HSE06 run on delafossite silver indium oxide finished: formation energy = -1.12 eV/atom
LAK run on AsCs2PPb2 [R3m], 1 + 1 superlattice finished: formation energy = -0.43 eV/atom
r2SCAN run on Cr2Te4Ti [C2/m] finished: formation energy = -0.62 eV/atom
LDA run on Co3Ta [I4/mmm] (remark: doubtful: it includes the strain energy of another functional's geometry) finished: formation energy = -0.28 eV/atom
HSE06 run on VCoNiSi3 [R3m] finished: formation energy = -0.37 eV/atom
PET-OMAD-S+D3(BJ) (machine-learned potential) run on LuScH2Br4 [P-3m1], 2 + 2 superlattice finished: formation energy = -1.60 eV/atom
MS-B86bl run on InSnTi6 [Pmm2], 1 + 1 superlattice (remark: doubtful: it includes the strain energy of another functional's geometry) finished: formation energy = -0.26 eV/atom
MS-B86bl run on Ag2SSiTe2 [Cmc2_1] (remark: doubtful: it includes the strain energy of another functional's geometry) finished: formation energy = -0.09 eV/atom
MACE-MPA-0 (machine-learned potential) run on BaMg2Pt [Cmcm] finished: formation energy = -0.59 eV/atom
LDA run on Cd4CoCu3 [P4/mmm] finished: formation energy = 0.13 eV/atom
r2SCAN+rVV10 run on CoNbTa [P4/nbm], 2 + 2 superlattice (remark: doubtful: it includes the strain energy of another functional's geometry) finished: formation energy = -0.15 eV/atom
r2SCAN run on CoTi2Y [P2_1/m] finished: formation energy = -0.06 eV/atom
RPA@r2SCAN run on linzhiite (iron disilicide) finished: formation energy = -0.24 eV/atom [experiment: formation enthalpy = -77.8 kJ/mol (tetragonal)]
BEEF-vdW run on ErIrSi3 [I4mm] finished: formation energy = -0.70 eV/atom
PBEsol run on IrCoGe [P4/nmm] finished: formation energy = -0.09 eV/atom
PBEsol run on Co3PtSi4Zr2 [P-4m2] finished: formation energy = -0.91 eV/atom